Calculated properties

With r²SCAN, we obtain for α-quartz SiO2 [#152] a computed Eg of 6.39 eV. Measurements on SiO2 (P3121) find a band gap of 9.0 eV (quartz, approximate).
Calculations on a sheet of GeSe with PBEsol yield a conduction band minimum below the vacuum level of 3.50 eV.
With LDA, we obtain for a two-dimensional crystal of PtSSe a mh* (harmonic average over directions) of 0.860 m_e.
Calculations on a sheet of MoSe2 with PBEsol (remark: doubtful) yield a conduction-band effective mass of 0.54 m_e.
Calculations on MgZn4S5 [R3m] with PET-OMat-S (machine-learned potential) yield a lowest zone-centre optic mode frequency (negative when imaginary) of 44.42 cm^-1.
Calculations on GaAlN2 [Cm] with PBEsol+D3(BJ) yield a computed Eg of 2.78 eV.
With PBE, we obtain for Al5P2As3 [R3m] a lowest zone-centre optic mode frequency (negative when imaginary) of 54.98 cm^-1.
With PBE+U, we obtain for MgFe3O2F6 [#14] an E_f of -2.65 eV atom⁻¹.
Calculations on In3Ga3N4As2 [#156] (+1% biaxial strain in the (10-10) plane) with PET-OMAD-S (machine-learned potential) yield an elastic strain energy of 1.765 meV per atom and a direction-averaged in-plane stress σip (positive for tension) of 1.653 GPa.
With LAK, we obtain for rhombohedral BaTiO3 [#160] a computed Eg of 2.86 eV. In the lab, BaTiO3 (tetragonal, P4mm) shows a band gap of 3.2 eV (approximate).
Calculations on Pb2TiSnO6 [Fm-3m] with r²SCAN yield a computed direct band gap of 3.111 eV.
With PBEsol, we obtain for spinel CdGa2O4 a cell volume per atom of 11.5 A^3/atom.
With rev-vdW-DF2, we obtain for 4H-PbI2 [#186] a lowest zone-centre optic mode frequency (negative when imaginary) of 15.02 cm^-1.
With PET-OMAD-S (machine-learned potential), we obtain for HfZr2CN2 [#156] a lowest zone-centre optic mode frequency (negative when imaginary) of 123.9 cm^-1.
Calculations on In2Al2AsSb3 [Pmm2] with PET-OMat-S (machine-learned potential) yield a cell volume per atom of 31.4 A^3/atom.
With r²SCAN, we obtain for RbCrPbO4 [Pnma] a net magnetic moment μ of 0.14 μB per atom.
Calculations on CSi7 [#121] with PBE yield a D_calc of 2.492 g/cm3, a ⟨dNN⟩ of 2.105 angstrom, a lattice constant a of 5.199 angstrom, a c lattice constant of 10.29 angstrom and an avg. NN distance at the C site (4 neighbors) of 1.954 angstrom.
With PET-MAD-S 1.6 (machine-learned potential), we obtain for ordered Ge1.5Sn1.5N4 [#174] (+1.2% biaxial strain in the (0001) plane) a cell volume per atom of 14.6 A^3/atom.
Calculations on Hg2AsF [#156] with SevenNet-0 (machine-learned potential) yield a cell volume per atom of 23.8 A^3/atom.
Calculations on a sheet of CdSe with PBEsol (remark: without LO-TO splitting) yield a top zone-centre optical mode of 160 cm^-1.
Calculations on a sheet of InGaSe2 (+3.2% uniaxial strain along a shortest lattice vector, other dimensions held) with PBEsol (remark: doubtful) yield a conduction band minimum below the vacuum level of 4.74 eV.
Calculations on Ga5AlP3As3 [#25] (+1% uniaxial strain along [001]) with HSE06@PBE yield a computed Eg of 1.98 eV.
Calculations on sinoite (Si2N2O) (+2% uniaxial strain along [001]) with PET-OMat-S (machine-learned potential) yield an elastic strain energy of 4.844 meV per atom and a uniaxial normal stress (compression negative) of 6.312 GPa.
With PBEsol, we obtain for MgAl2SnO6 (magnesium aluminum tin oxide) [#155] a conduction-band effective mass of 0.31 m_e.